Calculated properties

compound; space group; theory; formation energy [eV/atom]
VAu2; Cmcm; AM05; 0.0
La3Te4; I-43d; PBEsol; -1.6